Simulation summary

Al3P2As (I-4m2) was studied in rev-vdW-DF2, where its V/N equals 21.6 Å³ per atom.
Within r2SCAN+rVV10, FePdCo2 (I4/mmm) is found to have a density of states within about 0.2 eV of the Fermi energy of 0.727 states/eV per atom, an avg. Fermi velocity vF of 3.959 10⁵ m/s, a spin polarisation of the electronic states near the Fermi level of -63.82 % and a maximum spin magnetic moment on a single atom of 3.041 μB.
Within HSE06@PBE, NaGaO2 (P63/mmc) is found to have a calculated band-gap energy of 2.57 eV.
Within PBE, NbSiC2 (P63mc) (at 5 GPa) is found to have a density of states within about 0.2 eV of the Fermi energy of 0.414 states/eV per atom.
Sr2HgB2O6 (R-3m) (-2% biaxial strain in the (0001) plane) was studied in PBEsol, where its average electron effective mass equals 0.39 m_e.
Within PBE+D3(BJ), Al4Te2SeS (P3m1) is found to have an incompressibility of 29 GPa.
CdI2-type MgCl2 was studied in GW (G₀W₀@PBE), where its calculated Eg (direct) equals 8.114 eV. In the lab, MgCl2 (R-3m) shows a band gap of 9.2 eV.
Within PBE, Cr3Ni20B6 (Fm-3m) is found to have an E_f of -0.22 eV per atom.
ZrGeO4 (Pmc21) was studied in rigid-ion Morse (force field) (remark: doubtful: it relaxed to a cell whose proportions differ from the given one's by over 8%), where its lowest zone-center optical phonon frequency (negative if imaginary) equals 104.1 cm-1.
wurtzite CdO was studied in PBEsol, where its shear modulus (VRH average) equals 16.00 GPa, its E_Hill equals 45.66 GPa, its elastic stiffness coefficient c11 equals 138.9 GPa, its elastic stiffness coefficient c12 equals 107.1 GPa, its elastic stiffness coefficient c13 equals 92.61 GPa and its elastic stiffness coefficient c33 equals 103.5 GPa.
RuSi2 (Fm-3m) was studied in PBE, where its density of states within about 0.2 eV of the Fermi energy equals 0.780 states/eV per atom.
Within r2SCAN, SnSiO4 (C2221) is found to have a calculated Eg (direct) of 3.526 eV.